Calculations on Rb3K4AgCl8 (C2/m, no. 12) with r²SCAN+rVV10 yield a Cl 3p electron count per atom (filled states) of 5.8 and a DOS-weighted average of E − E_VBM over occupied Cl 3p states of -1.53 eV.
With DFT-r2SCAN, we obtain for In8Sn3 (C2/m) a ρ × λ (worst axis) of 9.96 ×10⁻¹⁶ Ω m².